Computed values

HSE06 gives a (100)-oriented slab of K2NaNbSe4 (thickness: approx. 12 Å, indexing: ordered cell) a calculated direct band gap of 2.454 eV.
HSE06 predicts that the (110) face of half-Heusler TiIrAs [F-43m] (film thickness 10.4 Å) has a calculated direct band gap of 0.484 eV.